[SevenNet-0+D3(BJ) (machine-learned potential)] tetragonal SiO₂ in I4/m: ΔHf = -2.7 eV/atom; vs experiment: SiO2 (phase not stated): formation enthalpy = -910.9 kJ/mol (298 K)
[vdW-DF-C09] monoclinic Sn₃SiO₈ in C2 (remark: doubtful: it includes the strain energy of another functional's geometry): ΔHf = -1.6 eV/atom
[DFT (PBEsol)] hexagonal Zr₃Hf₃Ge₂Si in P-62m: ΔHf = -0.8 eV/atom
[hybrid DFT (HSE06)] trigonal RbAg₃TeSe in P3m1: ΔHf = -0.5 eV/atom